Simulation summary

We ran transition-state theory on HSE06-D3(BJ)//r2SCAN+rVV10 with a CCSD(T) cluster correction on the reaction SnCl4(g) + H* → SnCl3* + HCl(g) (exchange with a surface group; the two bonds swap partners) at a surface Si atom at a step's edge on H-passivated Si(001)-(2×1) with nonrebonded SB step edges (4.73 nm² surface cell) (remark: not checked against measurements) and found that its log10 k_ads→TS (k in s⁻¹) at 800 °C is 4.2 and its log10 k_ads→TS (k in s⁻¹) at 1000 °C is 5.6.